First-principles data

At the Boltzmann equation in r2SCAN+rVV10, with Se's mass set to 127.6 level, ordered Mg0.8Zn0.2Se (R3m, no. 160) (temperature: 300, grain: 1, mass of: Se, mass: 127.6) shows a direction-averaged κL (1 nm grains, 300 K, r²SCAN phonon BTE, one element's mass changed) of 0.49 W/(m·K).